DFT results

With DFT-r2SCAN, we obtain for the Hf-Zn-Ga compound Hf2ZnGa5 (Cmmm, orthorhombic) an average nearest-neighbor distance around Zn (CN = 12) of 2.879 Å.
With PET-OMAD-S (machine-learned potential), we obtain for the Ba-Sr-Pd-Ga compound BaSrPdGa (R3m, rhombohedral) (P = 4 GPa) a lowest zone-center optical phonon frequency (negative if imaginary) of 65.54 cm-1.
Calculations on yttrium gallium aluminum nitride (YGaAl2N4) (Pmm2, orthorhombic) (lattice parameters set to ScGaAl2N4 values) with DFT-PBEsol (remark: without LO-TO splitting) yield a highest phonon wavenumber at q = 0 (without LO–TO splitting) of 738 cm-1.
With DFT-HSE06, we obtain for Cd2GeTe4 (I-4, tetragonal) a computed band-gap energy of 1.3 eV.